Simulation summary

## Si(100)-(2×1) with 0.5 ML NH2 and 0.5 ML H (one of each on every dimer, NH2 all on one side of the row), band of the bend of SiH bonded to three Si (8 modes per cell), 1.2 nm² cell
r²SCAN+rVV10 results
remark: not checked against measurements; this method's intensities are noisy on Si and Ge, and weak ones by twofold or more
infrared intensity (per cell, field normal to the surface): 1.7 km/mol

## OH-terminated amorphous SiO2 (4.1 OH nm⁻²), band of the bend of CH bonded to two C (the 5th highest in wavenumber of 6 such; one mode per cell) at the reacting site after the step O-H* + SiPh(OMe)3 → O-SiPh(OMe)2* + MeOH, 1.5 nm² cell
GGA-PBEsol results
remark: not checked against measurements; one small patch, and a learned potential made the glass; the product may have lower forms
infrared intensity (per cell, field normal to the surface): 0.1 km/mol